DFT results

a mean-field microkinetic model on rev-vdW-DF2 (worse than guessing on published processes) predicts that thermal ALD of Al3Ti on Al-terminated Al3Ti(110) from Ti(N(CH3)2)2Cl2, then AlH3(N(CH3)3) (doses: 10 Pa for 2 s then 100 Pa for 10 s, with 5 s purges) (remark: this model missed its lab check; growth from the precursor alone may be false; the model has no sink for the precursor's carbon, so any that stays limits growth; some by-products' volatility is assumed; saturation is unsure, as dense layers rebuild the surface; the cycles deposit an excess of the co-reactant's metal, off the film's composition, with solid AlN favoured; the amount may depend on the film's assumed reach; the co-reactant alone keeps depositing its own metal; the precursor alone deposits more if its residues can form a compound; the cycles swing, perhaps falsely, and their mean is taken) has a net growth per cycle (GPC) of Al at 400 °C of 110000 atoms/nm² and a net growth per cycle (GPC) of Ti at 400 °C of 7.7 atoms/nm².

a mean-field microkinetic model on r²SCAN+rVV10//rev-vdW-DF2 (worse than guessing on published processes) gives thermal ALD of RuAl on Al-terminated RuAl(100) from Ru(EtCp)2, then AlCl3, then H2 (doses: 10 Pa for 2 s then 100 Pa for 10 s then 100 Pa for 10 s, with 5 s purges) (remark: this model missed its lab check; depends on steps whose barriers are unknown; the model has no sink for the precursor's carbon, so any that stays limits growth; no growth of RuAl; that may be false, as this functional puts deposition too far uphill) a net growth per cycle (GPC) of Al at 100 °C of 0.00 atoms/nm², a net growth per cycle (GPC) of Ru at 100 °C of 0.00 atoms/nm², a net growth per cycle (GPC) of Al at 200 °C of 0.00 atoms/nm², a net growth per cycle (GPC) of Ru at 200 °C of 0.00 atoms/nm², a net growth per cycle (GPC) of Al at 300 °C of 0.00 atoms/nm² and a net growth per cycle (GPC) of Ru at 300 °C of 0.00 atoms/nm².

a mean-field microkinetic model on r²SCAN+rVV10//rev-vdW-DF2 (worse than guessing on published processes) predicts that the Rh(acac)3/Al(C₂H₅)₃ thermal ALD process for RhAl on Al/Rh-terminated RhAl(110) (doses: 10 Pa for 2 s then 100 Pa for 10 s, with 5 s purges, acac: acetylacetonate) (remark: this model missed its lab check; the model has no sink for the precursor's carbon, so any that stays limits growth; no growth of RhAl, with solid Al2O3 favoured; that may be false, as this functional puts deposition too far uphill; not yet steady) has a net growth per cycle (GPC) of Al at 200 °C of 0.00 atoms/nm² and a net growth per cycle (GPC) of Rh at 200 °C of 0.00 atoms/nm².

a mean-field microkinetic model on RPBE//rev-vdW-DF2 (worse than guessing on published processes) predicts that thermal AB-cycle ALD of Al₃Ta (A = TaCl₅, B = Al(CH₃)₃) on Al-terminated Al₃Ta(110) (doses: 10 Pa for 2 s then 100 Pa for 10 s, with 5 s purges) (remark: this model missed its lab check; saturation is unsure, as dense layers rebuild the surface; no growth of Al3Ta; that may be false, as this functional puts deposition too far uphill) has a net growth per cycle (GPC) of Al at 200 °C of 0.00 atoms/nm² and a net growth per cycle (GPC) of Ta at 200 °C of 0.00 atoms/nm².

a mean-field microkinetic model on optB88-vdW//rev-vdW-DF2 (worse than guessing on published processes) gives thermal ALD of IrAl on Al/Ir-terminated IrAl(110) from Ir(Me-amd)(CO)2, then Al(CH3CH(CH2)CH3)3 (doses: 10 Pa for 2 s then 100 Pa for 10 s, with 5 s purges, Me-amd: N,N'-dimethylacetamidinate) (remark: this model missed its lab check; growth from the precursor alone may be false; the precursor already loosens a ligand as it lands; the model has no sink for the precursor's carbon, so any that stays limits growth; unlimited, CVD-like growth from an endless supply of gas, off the film's composition, with solid C favoured; the amount may depend on the film's assumed reach) a net growth per cycle (GPC) of Al at 400 °C of 410 atoms/nm² and a net growth per cycle (GPC) of Ir at 400 °C of 130 atoms/nm².

a mean-field microkinetic model on rev-vdW-DF2 (worse than guessing on published processes) predicts that thermal ALD of CuAl2 on Al-terminated θ-CuAl2(001) from Cu(hfac)(vtms), then Al(C2H5)3 (doses: 10 Pa for 2 s then 100 Pa for 10 s, with 5 s purges, hfac: hexafluoroacetylacetonate, vtms: vinyltrimethylsilane, SiC5H12) (remark: this model missed its lab check; the model has no sink for the precursor's carbon, so any that stays limits growth; saturation is unsure, as dense layers rebuild the surface; no growth of CuAl2, with solid C favoured; that may be false, as this functional puts deposition too far uphill; the co-reactant alone keeps depositing its own metal; not yet steady) has a net growth per cycle (GPC) of Al at 400 °C of 0.15 atoms/nm² and a net growth per cycle (GPC) of Cu at 400 °C of 0.037 atoms/nm².

a mean-field microkinetic model on optB88-vdW//rev-vdW-DF2 (worse than guessing on published processes) gives thermal ALD of CoAl on Al/Co-terminated CoAl(110) from Co(Me-amd)2, then AlH3(N(CH3)3) (doses: 10 Pa for 2 s then 100 Pa for 10 s, with 5 s purges, Me-amd: N,N'-dimethylacetamidinate) (remark: this model missed its lab check; the model has no sink for the precursor's carbon, so any that stays limits growth; the cycles deposit an excess of the co-reactant's metal, off the film's composition, with solid AlN favoured; the amount may depend on the film's assumed reach; the co-reactant alone keeps depositing its own metal) a net growth per cycle (GPC) of Al at 300 °C of 5.8e+06 atoms/nm², a net growth per cycle (GPC) of Co at 300 °C of 4.6 atoms/nm², a net growth per cycle (GPC) of Al at 400 °C of 1.1e+07 atoms/nm² and a net growth per cycle (GPC) of Co at 400 °C of 3.4 atoms/nm².

a mean-field microkinetic model on r²SCAN+rVV10//rev-vdW-DF2 (worse than guessing on published processes) gives thermal ALD of TiAl on Al-terminated γ-TiAl(110) from Ti(N(CH3)2)2Cl2, then AlI3, then H2 (doses: 10 Pa for 2 s then 100 Pa for 10 s then 100 Pa for 10 s, with 5 s purges) (remark: this model missed its lab check; growth from the precursor alone may be false; the model has no sink for the precursor's carbon, so any that stays limits growth; saturation is unsure, as dense layers rebuild the surface; the slab's lower magnetic state isn't used; etching, with solid TiC favoured; that may be false, as this functional puts deposition too far uphill) a net growth per cycle (GPC) of Al at 400 °C of -0.47 atoms/nm² and a net growth per cycle (GPC) of Ti at 400 °C of -0.47 atoms/nm².

a mean-field microkinetic model on optB88-vdW//rev-vdW-DF2 (worse than guessing on published processes) predicts that thermal atomic layer deposition of Al₃Sc on the Al/Sc-terminated Al₃Sc(111) surface with sequential ScCl₃ and Al(CH₃CH(CH₂)CH₃)3 pulses (doses: 10 Pa for 2 s then 100 Pa for 10 s, with 5 s purges) (remark: this model missed its lab check; the cycles deposit an excess of the co-reactant's metal, off the film's composition, with solid C favoured; the amount may depend on the film's assumed reach; the co-reactant alone keeps depositing its own metal) has a net growth per cycle (GPC) of Al at 400 °C of 660000 atoms/nm² and a net growth per cycle (GPC) of Sc at 400 °C of 3.1 atoms/nm².

a mean-field microkinetic model on rev-vdW-DF2 (worse than guessing on published processes) predicts that Ni(CH₂CHCH₂)₂/Al(CH₃)₃ thermal ALD of NiAl (Ni(CH₂CHCH₂)₂ dosed first) on Al/Ni-terminated NiAl(110) (doses: 10 Pa for 2 s then 100 Pa for 10 s, with 5 s purges) (remark: this model missed its lab check; growth from the precursor alone may be false; the model has no sink for the precursor's carbon, so any that stays limits growth; no growth of NiAl, with solid C favoured; that may be false, as this functional puts deposition too far uphill; not yet steady) has a net growth per cycle (GPC) of Al at 200 °C of 0.029 atoms/nm² and a net growth per cycle (GPC) of Ni at 200 °C of 0.0094 atoms/nm².